hydroxylated (1̄11) surface of monoclinic HfO₂ (2.3 terminal OH/nm², 2.3 bridging OH/nm², 2.3 H₂O/nm²), F atom (bonded to C; one of 6 alike) of intact adsorbed hexafluoroacetylacetone (enol), adsorption density 0.76 nm⁻²; r2SCAN ΔSCF on r2SCAN+rVV10 geometries (remark: its lab check passed, but had no case like this; at best metastable, as a reacted form is lower; a bond of the surface opens); core-level F 1s binding energy (from the vacuum level of the adsorbate-free surface, calibrated to one measured line) 692.69 eV